Simulation summary

At the r2SCAN level, an In atom (bonded to 5 O; to 6 O without the defect; 2.53 Å from the defect) at an O vacancy holding two H (charge 0; as two H on metals; the missing O was bonded to 2 In and 2 Ga; nearest metals Ga at 1.8 Å, In at 2.1 Å, Ga at 2.4 Å, In at 2.5 Å and In at 3.6 Å) in amorphous InGaZnO4 (cooled at 270 K/ps) (remark: such values missed their lab check, which had only other elements; a learned potential made the glass) shows a ¹¹⁵In NMR quadrupolar coupling parameter C_Q of -167 MHz and an EFG asymmetry parameter η of 0.24.